amorphous InGaZnO4 (cooled at 270 K/ps), O atom (neighbours Zn at 1.88 Å (which has 3 O), In at 2.04 Å (3 O), In at 2.08 Å (5 O); 2.81 Å from the defect) at an O vacancy holding one H (charge 0; as H on metal; the missing O was bonded to 1 In, 1 Ga and 2 Zn; nearest metals Ga at 1.9 Å, Zn at 2.4 Å, Zn at 2.5 Å, In at 2.9 Å and Ga at 3.4 Å)
functional: r2SCAN meta-GGA
remark: a learned potential made the glass; this form is never the stable one in HSE06
integrated s spin density within the atom's PAW sphere: 0.004 electrons
p-projected spin density integrated over the atomic PAW sphere: 0.049 electrons